Simulation summary

DFT-HSE06 run on monoclinic ordered In₀.₅Al₀.₅Cl₂ (P2₁/c) finished: calculated least direct gap = 5.06 eV, calculated band gap with spin-orbit coupling = 4.98 eV
DFT-HSE06 run on MgCdS2 (R-3m) finished: calculated least direct gap = 2.63 eV, calculated band gap with spin-orbit coupling = 2.39 eV